Computed values

[r2SCAN ΔSCF on r2SCAN+rVV10 geometries] amorphous HfO2 with 6.7 OH groups/nm², N atom (bonded to H and 2 C, and to Hf of the surface) of intact adsorbed HNEtMe, adsorbed at a surface density of 0.84 × 10¹⁴ per cm² (remark: its lab check passed, but had no case like this; one small patch, and a learned potential made the glass): N 1s binding energy (referenced to the vacuum level of the adsorbate-free surface, calibrated to one measured line) = 404.50 eV
[r2SCAN ΔSCF on r2SCAN+rVV10 geometries] β-Si3N4 (0001) with surface densities of 6.0 nm⁻² for NH2 and 6.0 nm⁻² for NH, N atom (in a molecule with no bond to the surface; bonded to C and W; one of 2 alike) of intact adsorbed W(NtBu)2(NMe2)2, adsorbed at a surface density of 0.67 × 10¹⁴ per cm² (remark: its lab check passed, but had no case like this): N 1s binding energy (referenced to the vacuum level of the adsorbate-free surface, calibrated to one measured line) = 401.34 eV, nitrogen 1s core-electron binding energy shift (ΔCEBE) from the same level in the substrate = 0.92 eV, N 1s XPS shift due to initial-state effects, measured from the substrate's own peak = 1.28 eV, ΔBE_final(N 1s) vs. substrate peak = -0.36 eV